First-principles data

Compound, Symmetry, Theory, Net moment [μB/atom]
Hf2Zr4SiBr12, P-1, r²SCAN+rVV10, 0.0